Computed values

PtPdSi$_2$ in Pmc2$_1$
functional: MACE-MPA-0 (machine-learned potential)
softest optical mode frequency at q = 0 (negative if unstable): 45.66 1/cm

Sc$_3$In$_2$N$_5$(100) slab in C2/m, t$_{film}$ = 4.6 Å
functional: r2SCAN
work function: 5.07 eV

In2Li2RbCs3Cl12 in #160
functional: SevenNet-0 (machine-learned potential)
cell volume per atom: 29.3 A^3/atom

CoAl in R-3m
functional: PBE
N(E) within ~0.2 eV of E$_F$: 0.881 states/eV per atom
Fermi-surface average of v$_F$: 3.445 10⁵ m/s
degree of spin polarisation around E$_F$: -37.76 %
max. atomic spin moment m$_s$: 0.720 μ_B

Hf2Ni8AsP3 in Amm2
functional: r2SCAN
cell volume per atom: 12.2 A^3/atom

orthorhombic MnP(001) slab, t$_{film}$ = 11.7 Å
functional: PBEsol
N(E) within ~0.2 eV of E$_F$: 0.588 states/eV per atom
degree of spin polarisation around E$_F$: -34.33 %
max. atomic spin moment m$_s$: 2.273 μ_B

Mo$_6$AlSi in Pm-3, Ge-for-Si substitution (GeSi), 1 in every 4 substituted
functional: PBE
energy of substitution: 0.62 eV

rhombohedral LaOF(0001) slab, t$_{film}$ = 13.4 Å
functional: PW91
ionization potential (IP): 5.62 eV

heazlewoodite (Ni$_3$S$_2$), (0001) slab, t$_{film}$ = 9.3 Å
functional: PET-MAD-S 1.6 (machine-learned potential)
γ$_{surf}$: 1.34 J/m^2

Li$_2$AuGa in F-43m, Cd-for-Ga substitution (CdGa), 1 in every 8 substituted
functional: LAK
N(E) within ~0.4 eV of E$_F$: 0.278 states/eV per atom

ScNi2 in Fd-3m
functional: PBE
N(E) within ~0.4 eV of E$_F$: 0.837 states/eV per atom

NbZrS$_2$Te$_2$ in P2/m, freestanding sheet, 2-layer stack
functional: rev-vdW-DF2
remark: doubtful: the k-mesh, or the interpolation on it, may be too coarse
N(E) within ~0.2 eV of E$_F$: 0.574 states/eV per atom

WMo3S8 in Cm
functional: PBE+D3(BJ)
cell volume per atom: 17.2 A^3/atom

Pt$_2$Si in I4/mmm, Zn-for-Si substitution (ZnSi), 1 in every 8 substituted
functional: PBE
remark: doubtful: the cell's symmetry or starting geometry may have kept it from a lower structure
length of lattice vector a: 4.062 Å
lattice constant c: 5.745 Å
doped-site bond distance d$_{avg}$, averaged over the 8 nearest neighbours: 2.547 Å
change in cell volume per atom: 0.086 %

Ti$_2$BSn in P6$_3$/mmc, neutral interstitial Ti (Ti$_{\mathrm{i}}$), 32-atom supercell, elemental reference states
functional: SCAN
remark: doubtful: it includes the strain energy of another functional's geometry
formation energy E$_f$: 4.82 eV

InBi in F-43m, Hg-for-In substitution (HgIn), 1 in every 16 substituted
functional: PBE
N(E) within ~0.4 eV of E$_F$: 0.186 states/eV per atom